Calculated properties

crystal & symmetry & system & method & remark & result \\
\hline
Zr$_2$TiPtSe$_8$ & P2/m & - & v2-sregTM & - & DOS within ~0.4 eV of E$_F$ 0.201 states/eV per atom \\
Ga$_3$Se$_3$S & R$\bar{3}$m & - & HSE06 hybrid DFT & - & DOS within ~0.4 eV of E$_F$ 0.242 states/eV per atom \\
VNiPd & Pmmn & - & r2SCAN meta-GGA & - & DOS within ~0.4 eV of E$_F$ 0.835 states/eV per atom \\
VPd3 & Fmmm & +2% biaxial strain in the (001) plane, other dimensions held & DFT (PBEsol) & - & DOS within ~0.4 eV of E$_F$ 0.898 states/eV per atom; largest atomic spin magnetic moment 0.960 Bohr magnetons; mean biaxial stress (tension positive) 8.299 GPa \\
Rh$_4$CoNiAl$_6$ & C2/m & - & DFT (PBEsol) & - & DOS within ~0.4 eV of E$_F$ 0.449 states/eV per atom; Voigt–Reuss–Hill shear modulus 76.63 GPa; modulus of elasticity (Hill average) 203.9 GPa; Poisson's ratio (Voigt–Reuss–Hill average) 0.331; longitudinal acoustic velocity (polycrystalline average) 6.330 km/s; S-wave velocity of the polycrystalline material 3.184 km/s \\
V2GaS4 & I41/amd & - & r2SCAN meta-GGA & - & DOS within ~0.4 eV of E$_F$ 0.425 states/eV per atom; largest atomic spin magnetic moment 2.061 Bohr magnetons \\
Sc$_4$ZrO & C2/c & - & DFT-LDA & - & DOS within ~0.4 eV of E$_F$ 1.188 states/eV per atom \\
SnNb$_3$Se$_6$Te$_2$ & P3m1 & at 4.5 GPa & HSE06 hybrid DFT & - & DOS within ~0.4 eV of E$_F$ 0.445 states/eV per atom \\
Pt$_2$NiGe & Fmmm & - & MS1 & doubtful: the average over energy may be far from the value at the Fermi level itself, and can even change the other way & DOS within ~0.4 eV of E$_F$ 0.531 states/eV per atom \\
Ni$_6$Cu$_5$Al & Immm & -2% uniaxial strain along [010] & DFT (PBEsol) & - & DOS within ~0.4 eV of E$_F$ 1.099 states/eV per atom; strain energy per atom 0.978 meV per atom; uniaxial normal stress (compression negative) -1.296 GPa \\
Pb$_6$S$_5$ & C2/m & - & HSE06 hybrid DFT & - & DOS within ~0.4 eV of E$_F$ 0.130 states/eV per atom \\
CaCo$_3$V$_4$O$_{12}$ & Im$\bar{3}$ & - & DFT (PBEsol) & doubtful & DOS within ~0.4 eV of E$_F$ 0.841 states/eV per atom; spin polarization P close to the Fermi level -26.38 % \\
SnCd$_5$Se$_3$TeS$_2$ & Cm & on the lattice of SnGe5Se3TeS2 & r2SCAN meta-GGA & - & DOS within ~0.4 eV of E$_F$ 0.073 states/eV per atom \\
Zr$_7$W$_6$O$_{30}$ & P3 & - & DFT (PBEsol) & - & DOS within ~0.4 eV of E$_F$ 0.199 states/eV per atom; Voigt–Reuss–Hill shear modulus 60.43 GPa; modulus of elasticity (Hill average) 151.9 GPa; C$_{11}$ 180.5 GPa; C$_{12}$ 87.66 GPa; C$_{13}$ 56.83 GPa \\
Nb$_2$CrFe$_3$ & P6$_3$/mmc & +2.4% uniaxial strain along [0001] & DFT (PBEsol) & - & DOS within ~0.4 eV of E$_F$ 1.351 states/eV per atom; spin polarization P close to the Fermi level -11.58 %; largest atomic spin magnetic moment 0.831 Bohr magnetons; strain energy per atom 6.343 meV per atom; uniaxial normal stress (compression negative) 6.628 GPa \\
MgTi$_2$O$_4$ & Cmcm & -3% biaxial strain in the (001) plane & DFT-LDA & - & DOS within ~0.4 eV of E$_F$ 0.376 states/eV per atom \\